Relaxed structures from a DFT study of EtCpH adsorbed on Al/Ru-terminated RuAl(110)

They can include metastable forms and reference structures, such as a clean host or a free molecule. Learned potentials proposed many of the starting structures, and made any amorphous part.

A slab (Al32C7H10Ru32), relaxed in rev-vdW-DF2 with the first 32 atoms held:
81
Lattice="10.3674 0 0 -3.4558 9.7744 0 0 0 25" pbc="T T F"
Ru 0.864 1.222 6
Al 3.456 1.222 6
Ru 6.048 1.222 6
Al 8.639 1.222 6
Al 0 3.665 6
Ru 2.592 3.665 6
Al 5.184 3.665 6
Ru 7.776 3.665 6
Ru -0.864 6.109 6
Al 1.728 6.109 6
Ru 4.32 6.109 6
Al 6.912 6.109 6
Al -1.728 8.553 6
Ru 0.864 8.553 6
Al 3.456 8.553 6
Ru 6.048 8.553 6
Al 0 0 8.116
Ru 2.592 0 8.116
Al 5.184 0 8.116
Ru 7.776 0 8.116
Ru -0.864 2.444 8.116
Al 1.728 2.444 8.116
Ru 4.32 2.444 8.116
Al 6.912 2.444 8.116
Al -1.728 4.887 8.116
Ru 0.864 4.887 8.116
Al 3.456 4.887 8.116
Ru 6.048 4.887 8.116
Ru -2.592 7.331 8.116
Al 0 7.331 8.116
Ru 2.592 7.331 8.116
Al 5.184 7.331 8.116
Ru 0.879 1.205 10.217
Al 3.464 1.233 10.217
Ru 6.043 1.226 10.209
Al 8.645 1.223 10.214
Al 0.012 3.649 10.195
Ru 2.6 3.661 10.214
Al 5.198 3.677 10.229
Ru 7.781 3.671 10.213
Ru -0.852 6.099 10.219
Al 1.74 6.114 10.215
Ru 4.334 6.108 10.206
Al -1.744 8.518 10.196
Ru 0.849 8.561 10.209
Al 3.445 8.553 10.196
Ru 6.047 8.553 10.21
Al 6.922 6.114 10.298
Al 5.12 0.032 12.341
Al 1.762 2.412 12.347
Ru -0.832 2.461 12.296
Ru 4.325 2.471 12.328
Al 6.932 2.453 12.306
Ru 0.864 4.848 12.286
Al 3.441 4.932 12.335
Al 8.614 4.906 12.289
Al 0.017 7.303 12.329
Al 5.197 7.332 12.275
Ru 2.587 7.379 12.3
Ru -0.913 9.73 12.269
Ru 4.263 9.773 12.287
Al 10.304 0.005 12.358
Ru 6.011 4.89 12.478
Ru -2.593 7.369 12.499
H 4.302 2.7 14.387
C 7.121 4.986 14.433
C 7.977 6.214 14.429
C 7.13 7.362 14.601
C 5.745 5.355 14.651
H 4.885 7.428 14.664
H 7.538 4.043 14.798
H -1.371 6.168 14.821
C 5.758 6.848 15.027
H -2.853 8.255 15.097
C 4.793 3.017 15.35
H 5.801 2.581 15.372
H 3.765 4.912 15.367
C 4.793 4.529 15.505
H 4.193 2.541 16.139
H 5.704 6.916 16.136
H 5.05 4.755 16.561

A slab (Al32C7H10Ru32), relaxed in rev-vdW-DF2 with the first 32 atoms held:
81
Lattice="10.3674 0 0 -3.4558 9.7744 0 0 0 25" pbc="T T F"
Ru 0.864 1.222 6
Al 3.456 1.222 6
Ru 6.048 1.222 6
Al 8.639 1.222 6
Al 0 3.665 6
Ru 2.592 3.665 6
Al 5.184 3.665 6
Ru 7.776 3.665 6
Ru -0.864 6.109 6
Al 1.728 6.109 6
Ru 4.32 6.109 6
Al 6.912 6.109 6
Al -1.728 8.553 6
Ru 0.864 8.553 6
Al 3.456 8.553 6
Ru 6.048 8.553 6
Al 0 0 8.116
Ru 2.592 0 8.116
Al 5.184 0 8.116
Ru 7.776 0 8.116
Ru -0.864 2.444 8.116
Al 1.728 2.444 8.116
Ru 4.32 2.444 8.116
Al 6.912 2.444 8.116
Al -1.728 4.887 8.116
Ru 0.864 4.887 8.116
Al 3.456 4.887 8.116
Ru 6.048 4.887 8.116
Ru -2.592 7.331 8.116
Al 0 7.331 8.116
Ru 2.592 7.331 8.116
Al 5.184 7.331 8.116
Ru 0.865 1.221 10.21
Al 3.455 1.228 10.215
Ru 6.052 1.229 10.213
Al -0.028 3.638 10.196
Ru 2.571 3.675 10.217
Al 5.164 3.671 10.196
Ru 7.762 3.674 10.219
Ru -0.851 6.097 10.209
Al 1.736 6.122 10.217
Ru 4.313 6.115 10.214
Al 6.913 6.123 10.215
Al -1.724 8.542 10.197
Ru 0.869 8.55 10.209
Al 3.462 8.57 10.231
Ru 6.042 8.566 10.205
Al 8.64 1.233 10.298
Al -0.002 0.011 12.274
Al 5.187 0.023 12.307
Al 6.937 2.428 12.289
Ru 4.325 2.479 12.298
Ru 0.839 4.826 12.267
Al 3.416 4.908 12.348
Ru 6.012 4.876 12.286
Al 8.609 4.893 12.329
Ru -2.547 7.34 12.3
Al 0.049 7.283 12.341
Ru 2.613 7.344 12.328
Al 5.227 7.334 12.334
Ru -0.846 9.722 12.287
Al 1.754 2.386 12.357
Ru -0.828 2.454 12.499
Ru 4.336 9.742 12.477
C 7.515 1.039 14.435
C 8.385 2.257 14.431
H 2.844 7.395 14.389
C -0.616 1.842 14.602
H -3.257 9.525 14.658
C 4.868 9.64 14.65
H 6.487 1.116 14.802
H 8.002 3.202 14.823
C 9.727 0.377 15.025
H 0.097 2.503 15.098
H 5.112 7.623 15.357
C 2.983 7.964 15.35
H 2.237 8.771 15.375
C 4.41 8.466 15.501
H 9.811 0.345 16.134
H 2.736 7.238 16.139
H 4.541 8.777 16.558

A slab (Al32C7H10Ru32), relaxed in rev-vdW-DF2 with the first 32 atoms held:
81
Lattice="10.3674 0 0 -3.4558 9.7744 0 0 0 25" pbc="T T F"
Ru 0.864 1.222 6
Al 3.456 1.222 6
Ru 6.048 1.222 6
Al 8.639 1.222 6
Al 0 3.665 6
Ru 2.592 3.665 6
Al 5.184 3.665 6
Ru 7.776 3.665 6
Ru -0.864 6.109 6
Al 1.728 6.109 6
Ru 4.32 6.109 6
Al 6.912 6.109 6
Al -1.728 8.553 6
Ru 0.864 8.553 6
Al 3.456 8.553 6
Ru 6.048 8.553 6
Al 0 0 8.116
Ru 2.592 0 8.116
Al 5.184 0 8.116
Ru 7.776 0 8.116
Ru -0.864 2.444 8.116
Al 1.728 2.444 8.116
Ru 4.32 2.444 8.116
Al 6.912 2.444 8.116
Al -1.728 4.887 8.116
Ru 0.864 4.887 8.116
Al 3.456 4.887 8.116
Ru 6.048 4.887 8.116
Ru -2.592 7.331 8.116
Al 0 7.331 8.116
Ru 2.592 7.331 8.116
Al 5.184 7.331 8.116
Ru 0.854 1.224 10.212
Al 3.446 1.221 10.216
Ru 6.042 1.227 10.22
Al -0.018 3.65 10.208
Ru 2.58 3.671 10.215
Al 5.169 3.672 10.195
Ru 7.766 3.666 10.22
Ru -0.857 6.105 10.207
Al 1.727 6.11 10.207
Ru 4.309 6.114 10.209
Al 6.911 6.115 10.211
Al -1.72 8.55 10.206
Ru 0.873 8.548 10.209
Al 3.47 8.577 10.211
Ru 6.047 8.559 10.207
Al 8.633 1.22 10.298
Al 5.184 0.018 12.324
Al 6.939 2.418 12.288
Ru 4.32 2.479 12.291
Ru 0.858 4.863 12.286
Al 3.424 4.914 12.343
Ru 6.019 4.87 12.284
Al 8.628 4.884 12.318
Ru -2.554 7.325 12.297
Al 0.038 7.304 12.346
Al 5.218 7.324 12.317
Ru 2.609 7.351 12.286
Ru -0.849 9.74 12.302
Al -3.455 9.773 12.282
Al 1.743 2.409 12.354
Ru -0.828 2.449 12.473
Ru 4.342 9.727 12.506
C 7.501 1.101 14.41
C 8.341 2.343 14.394
C -0.655 1.969 14.608
C 4.889 9.734 14.673
H 6.478 1.151 14.796
H 7.925 3.287 14.755
H 5.696 6.98 14.834
H -3.235 9.691 14.757
C 9.717 0.519 15.078
H 0.031 2.666 15.093
H 3.433 8.19 15.077
C 4.363 8.584 15.521
C 5.353 7.452 15.774
H 9.756 0.523 16.191
H 6.252 7.808 16.3
H 4.894 6.661 16.385
H 4.078 9.011 16.506

A slab (Al32C7H10Ru32), relaxed in rev-vdW-DF2 with the first 32 atoms held:
81
Lattice="10.3674 0 0 -3.4558 9.7744 0 0 0 25" pbc="T T F"
Ru 0.864 1.222 6
Al 3.456 1.222 6
Ru 6.048 1.222 6
Al 8.639 1.222 6
Al 0 3.665 6
Ru 2.592 3.665 6
Al 5.184 3.665 6
Ru 7.776 3.665 6
Ru -0.864 6.109 6
Al 1.728 6.109 6
Ru 4.32 6.109 6
Al 6.912 6.109 6
Al -1.728 8.553 6
Ru 0.864 8.553 6
Al 3.456 8.553 6
Ru 6.048 8.553 6
Al 0 0 8.116
Ru 2.592 0 8.116
Al 5.184 0 8.116
Ru 7.776 0 8.116
Ru -0.864 2.444 8.116
Al 1.728 2.444 8.116
Ru 4.32 2.444 8.116
Al 6.912 2.444 8.116
Al -1.728 4.887 8.116
Ru 0.864 4.887 8.116
Al 3.456 4.887 8.116
Ru 6.048 4.887 8.116
Ru -2.592 7.331 8.116
Al 0 7.331 8.116
Ru 2.592 7.331 8.116
Al 5.184 7.331 8.116
Ru 0.854 1.233 10.216
Al 3.454 1.226 10.215
Ru 6.054 1.217 10.209
Al 8.637 1.219 10.21
Al 0.014 3.692 10.203
Ru 2.591 3.667 10.21
Al 5.193 3.663 10.2
Ru 7.787 3.659 10.209
Ru -0.872 6.116 10.219
Ru 4.309 6.109 10.207
Al 6.902 6.105 10.215
Al 3.439 8.536 10.213
Al -1.741 8.564 10.195
Ru 0.856 8.552 10.218
Ru 6.039 8.558 10.214
Al 1.72 6.107 10.295
Al 10.334 0.028 12.348
Ru 4.371 2.442 12.294
Al 6.966 2.416 12.346
Ru -0.826 2.473 12.281
Ru 6.057 4.846 12.3
Al 3.45 4.885 12.277
Al 8.63 4.909 12.328
Al 0.026 7.309 12.288
Al 5.2 7.29 12.334
Ru -2.59 7.368 12.289
Ru -0.896 9.758 12.292
Al 1.711 9.769 12.319
Ru 4.312 9.753 12.293
Al 1.782 2.438 12.355
Ru 0.872 4.848 12.491
Ru 2.631 7.331 12.472
C 0.639 5.998 14.421
C 1.483 7.234 14.416
C 1.5 4.862 14.605
C 2.861 6.876 14.64
H 3.745 4.82 14.684
H -0.382 6.034 14.81
H 1.064 8.177 14.779
H 3.768 8.805 14.936
C 2.864 5.392 15.039
H 1.121 3.965 15.1
H 4.836 7.447 15.292
C 3.795 7.803 15.402
H 2.906 5.33 16.146
C 3.454 7.933 16.894
H 2.424 8.295 17.034
H 3.551 6.975 17.425
H 4.133 8.65 17.379

A slab (Al32C7H10Ru32), relaxed in rev-vdW-DF2 with the first 32 atoms held:
81
Lattice="10.3674 0 0 -3.4558 9.7744 0 0 0 25" pbc="T T F"
Ru 0.864 1.222 6
Al 3.456 1.222 6
Ru 6.048 1.222 6
Al 8.639 1.222 6
Al 0 3.665 6
Ru 2.592 3.665 6
Al 5.184 3.665 6
Ru 7.776 3.665 6
Ru -0.864 6.109 6
Al 1.728 6.109 6
Ru 4.32 6.109 6
Al 6.912 6.109 6
Al -1.728 8.553 6
Ru 0.864 8.553 6
Al 3.456 8.553 6
Ru 6.048 8.553 6
Al 0 0 8.116
Ru 2.592 0 8.116
Al 5.184 0 8.116
Ru 7.776 0 8.116
Ru -0.864 2.444 8.116
Al 1.728 2.444 8.116
Ru 4.32 2.444 8.116
Al 6.912 2.444 8.116
Al -1.728 4.887 8.116
Ru 0.864 4.887 8.116
Al 3.456 4.887 8.116
Ru 6.048 4.887 8.116
Ru -2.592 7.331 8.116
Al 0 7.331 8.116
Ru 2.592 7.331 8.116
Al 5.184 7.331 8.116
Ru 0.878 1.216 10.216
Al 3.477 1.245 10.202
Ru 6.057 1.216 10.219
Al 8.654 1.214 10.194
Al 0.004 3.664 10.215
Ru 2.593 3.666 10.21
Ru 7.778 3.658 10.217
Ru -0.87 6.114 10.208
Al 1.723 6.117 10.201
Ru 4.325 6.098 10.207
Al 6.903 6.089 10.214
Al -1.73 8.55 10.211
Al 3.455 8.541 10.215
Ru 6.055 8.547 10.214
Ru 0.854 8.561 10.209
Al 5.183 3.655 10.294
Ru 2.608 0.046 12.28
Ru 7.811 0.014 12.288
Ru 9.498 2.408 12.292
Al 6.883 2.46 12.287
Ru 0.845 4.934 12.294
Al 3.455 4.881 12.278
Al 8.64 4.87 12.316
Ru 2.552 7.326 12.301
Al 5.141 7.332 12.333
Ru 7.76 7.318 12.295
Al -0.042 7.373 12.347
Al -3.418 9.752 12.348
Al 1.752 9.773 12.328
Al 1.704 2.492 12.355
Ru 4.28 2.44 12.493
Ru 6.035 4.923 12.466
C 5.45 2.598 14.417
C 6.343 3.8 14.405
C 4.096 3.043 14.607
C 5.557 4.986 14.635
H 3.327 5.152 14.693
H 5.819 1.647 14.808
H 7.373 3.711 14.763
H 7.075 6.49 14.907
C 4.157 4.505 15.042
H 3.374 2.392 15.104
H 5.446 7.029 15.313
C 6.136 6.17 15.396
H 4.09 4.524 16.151
C 6.418 5.875 16.876
H 7.122 5.036 16.984
H 5.501 5.62 17.428
H 6.864 6.755 17.362
